First-principles data

- H2GeMoO6 (R-3), on the lattice of H2SnMoO6: DFT (PBE) mean nearest-neighbour distance 1.610 Å, mean distance d_avg of the 6 nearest atoms from the Ge site 1.999 Å
- Ca1 Mn1 Pb2 (I-4m2, tetragonal), biaxially strained by +2% in the (001) plane: SevenNet-l3i5 (machine-learned potential) strain energy Es 3.436 meV per atom, mean biaxial stress (tension positive) 1.008 GPa
- HfTiCN (R3m): DFT-LDA E_form -1.59 eV/atom
- Ag1 Ga1 Re2 (P4/mmm, tetragonal): DFT (PBEsol) average volume per atom 14.8 Å³ per atom